Simulation summary

Task: estimate the HSE06 ΔSCF on r²SCAN+rVV10 geometries result for a C atom (in a molecule with no bond to the surface; bonded to 3 H and O; one of 3 alike) of intact adsorbed Si(nPr)(OMe)3 on a-SiO2 (4.1 Si-CH3/nm²) (coverage = 0.69/nm2) (remark: not checked against measurements; one small patch, and a learned potential made the glass).
Answer: core-level C 1s binding-energy shift (relative to C bonded to 3 H and O in gaseous Si(nPr)(OMe)3, a mean over 3 such atoms) -0.74 eV

Q: What does HSE06 ΔSCF on r²SCAN+rVV10 geometries give for a C atom (bonded to H, 2 C and Ru; one of 6 alike) of intact adsorbed Ru(EtCp)2 on adsorbate-free β-Si3N4(0001) (coverage = 0.67/nm2) (remark: not checked against measurements; the surface is metastable, as it has a lower form; partly dissociated, with a bond stretched by over 18%)?
A: The core-level C 1s binding-energy shift (relative to C bonded to H, 2 C and Ru in gaseous Ru(EtCp)2, a mean over 6 such atoms) is 0.43 eV.

Task: estimate the RPBE ΔSCF on r²SCAN+rVV10 geometries result for a C atom (bonded to 3 H and C; one of 2 alike) of intact adsorbed HNEt2 on bare Ru(0001) surface (coverage = 0.99/nm2) (remark: not checked against measurements).
Answer: core-level C 1s binding-energy shift (relative to C bonded to 3 H and C in gaseous HNEt2, after adding the adsorbate-free surface's work function) -0.93 eV

Q: What does HSE06 ΔSCF on r²SCAN+rVV10 geometries give for a C atom (in a molecule with no bond to the surface; bonded to 2 H and 2 C; one of 2 alike) of intact adsorbed 3-hexyne on amorphous HfO2 surface at a coverage of 6.7 OH per nm² (coverage = 0.84/nm2) (remark: not checked against measurements; one small patch, and a learned potential made the glass)?
A: The core-level C 1s binding-energy shift (relative to C bonded to 2 H and 2 C in gaseous hexyne) is -1.10 eV.

Task: estimate the PBEsol ΔSCF on r²SCAN+rVV10 geometries result for a C atom (bonded to 3 H and Si; one of 2 alike) of intact adsorbed SiMe2Cl2 on bare TiN(100) (coverage 0.86 per nm²) (remark: not checked against measurements; partly dissociated, with a bond stretched by over 18%; at best metastable, as a reacted form is lower).
Answer: core-level C 1s binding-energy shift (relative to C bonded to 3 H and Si in gaseous SiMe2Cl2, after adding the adsorbate-free surface's work function) -2.71 eV

Task: estimate the HSE06 ΔSCF on r²SCAN+rVV10 geometries result for a C atom (in C6H18HfN3; bonded to 3 H and N; one of 6 alike) of the adsorbed product of the step O-H* + Hf(NMe2)4 → O-Hf(NMe2)3* + HNMe2 on surface-hydroxylated m-ZrO2(-111) (4.5 OH_br/nm²) (coverage = 0.75/nm2) (remark: not checked against measurements; the product may have lower forms).
Answer: core-level C 1s binding-energy shift (relative to C bonded to 3 H and N in gaseous Hf(NMe2)4, a mean over 8 such atoms) -0.83 eV

Task: estimate the r²SCAN ΔSCF on r²SCAN+rVV10 geometries result for a C atom (bonded to 3 H and C) of intact adsorbed Pt(MeCp)Me3 on bare Ge(100), with buckled dimers (p(2×2)) (coverage 0.78 per nm²) (remark: not checked against measurements; partly dissociated, with a bond stretched by over 18%; at best metastable, as a reacted form is lower).
Answer: core-level C 1s binding-energy shift (relative to C bonded to 3 H and C in gaseous Pt(MeCp)Me3) -0.98 eV, initial-state part of the C 1s shift (relative to C bonded to 3 H and C in gaseous Pt(MeCp)Me3) 0.56 eV and final-state (screening) part of the C 1s shift (relative to C bonded to 3 H and C in gaseous Pt(MeCp)Me3) -1.54 eV

Task: estimate the r²SCAN ΔSCF on r²SCAN+rVV10 geometries result for a C atom (bonded to 3 H and O) of intact adsorbed MeOH on bare 4H-SiC(11-20) (coverage = 0.93/nm2) (remark: not checked against measurements; at best metastable, as a reacted form is lower; less sure, as electrons probably drifted into a level that the hole pulls down).
Answer: core-level C 1s binding-energy shift (relative to C bonded to 3 H and O in gaseous MeOH) -0.30 eV and final-state (screening) part of the C 1s shift (relative to C bonded to 3 H and O in gaseous MeOH) -1.91 eV

Q: What does HSE06 ΔSCF give for a C atom (bonded to 4 Si at 1.81 to 1.87 Å; 2.8 Å from the defect's centre; 1.5 Å into the 4H-SiC from the interface at the Si face (0001) of 4H-SiC) at interstitial H (charge -1; 0.7 Å into the amorphous SiO2 from the interface at the Si face (0001) of 4H-SiC) in a stack of nitrided SiO2 on the polar faces of 4H-SiC (remark: atoms' shifts narrowly missed their lab check; one small model of the interface)?
A: The core-level C 1s binding-energy shift (relative to the same atom without the defect) is 0.33 eV.

Task: estimate the r²SCAN ΔSCF on r²SCAN+rVV10 geometries result for a C atom (bonded to 3 H and N; one of 6 alike) of intact adsorbed HfCp(NMe2)3 on bare Mo(110) (coverage 0.89 per nm²) (remark: not checked against measurements; partly dissociated, with a bond stretched by over 18%; the hole is probably overscreened in this small cell; a charge-transfer final state, so the main line may lie higher).
Answer: core-level C 1s binding-energy shift (relative to C bonded to 3 H and N in gaseous HfCp(NMe2)3, after adding the adsorbate-free surface's work function) -0.04 eV and final-state (screening) part of the C 1s shift (relative to C bonded to 3 H and N in gaseous HfCp(NMe2)3, after adding the adsorbate-free surface's work function) -1.39 eV

Q: What does HSE06 ΔSCF on r²SCAN+rVV10 geometries give for a C atom (in C13H17HfO; bonded to H, 2 C and Hf; one of 8 alike) of the adsorbed product of the step Si-H* + Hf(MeCp)2Me(OMe) → Si-Hf(MeCp)2(OMe)* + CH4 on dimerized Si(100) (2×1) with a monolayer of H, one on each dimer atom (coverage = 0.85/nm2) (remark: not checked against measurements; the product may have lower forms)?
A: The core-level C 1s binding-energy shift (relative to C bonded to H, 2 C and Hf in gaseous Hf(MeCp)2Me(OMe), a mean over 4 such atoms) is -0.25 eV.

Task: estimate the r²SCAN ΔSCF on r²SCAN+rVV10 geometries result for a C atom (bonded to 3 H and C; one of 6 alike) of intact adsorbed In(acac)3 on surface-hydroxylated (0001) α-Al2O3 (areal density of bridging OH = 15.3 nm⁻²) (coverage = 0.73/nm2) (remark: not checked against measurements).
Answer: core-level C 1s binding-energy shift (relative to C bonded to 3 H and C in gaseous In(acac)3) -0.87 eV, initial-state part of the C 1s shift (relative to C bonded to 3 H and C in gaseous In(acac)3) -0.02 eV and final-state (screening) part of the C 1s shift (relative to C bonded to 3 H and C in gaseous In(acac)3) -0.85 eV

Q: What does r²SCAN ΔSCF on r²SCAN+rVV10 geometries give for a C atom (bonded to H and 2 C, and to Pd of the surface; one of 3 alike) of intact adsorbed pyridine on bare Pd(111) surface (coverage = 0.95/nm2) (remark: not checked against measurements)?
A: The core-level C 1s binding-energy shift (relative to C bonded to H and 2 C in gaseous pyridine, a mean over 3 such atoms, after adding the adsorbate-free surface's work function) is -1.31 eV, the initial-state part of the C 1s shift (relative to C bonded to H and 2 C in gaseous pyridine, a mean over 3 such atoms, after adding the adsorbate-free surface's work function) is 1.72 eV and the final-state (screening) part of the C 1s shift (relative to C bonded to H and 2 C in gaseous pyridine, a mean over 3 such atoms, after adding the adsorbate-free surface's work function) is -3.03 eV.

Task: estimate the PBEsol ΔSCF on r²SCAN+rVV10 geometries result for a C atom (in C3NiO3; bonded to O and Ni, and to Ir of the surface; one of 2 alike) of the adsorbed product of the step Ni(CO)4 → Ni(CO)3* + CO* on bare Ir(111) (coverage 0.98 per nm²) (remark: not checked against measurements; the product may have lower forms).
Answer: core-level C 1s binding-energy shift (relative to C bonded to O and Ni in gaseous Ni(CO)4, after adding the adsorbate-free surface's work function) -2.44 eV

Task: estimate the r²SCAN ΔSCF on r²SCAN+rVV10 geometries result for a C atom (bonded to H and 2 C, and to Pt of the surface; one of 3 alike) of intact adsorbed pyridine on bare Pt(111) surface (coverage = 0.94/nm2) (remark: not checked against measurements).
Answer: core-level C 1s binding-energy shift (relative to C bonded to H and 2 C in gaseous pyridine, a mean over 3 such atoms, after adding the adsorbate-free surface's work function) -0.69 eV, initial-state part of the C 1s shift (relative to C bonded to H and 2 C in gaseous pyridine, a mean over 3 such atoms, after adding the adsorbate-free surface's work function) 2.31 eV and final-state (screening) part of the C 1s shift (relative to C bonded to H and 2 C in gaseous pyridine, a mean over 3 such atoms, after adding the adsorbate-free surface's work function) -3.00 eV

Task: estimate the HSE06 ΔSCF on r²SCAN+rVV10 geometries result for a C atom (in C5H13AlO; bonded to 3 H and C; one of 2 alike) of reacted AlMe2(OiPr) (turned into C5H14AlO2 (with OH from the slab, on Si)) on Si0.5Ge0.5(100) with all dimers as OH–Si–Ge–H, alternating in orientation along the row (coverage = 0.82/nm2) (remark: not checked against measurements; one random arrangement of the alloy; other products may be lower).
Answer: core-level C 1s binding-energy shift (relative to C bonded to 3 H and C in gaseous AlMe2(OiPr)) -1.32 eV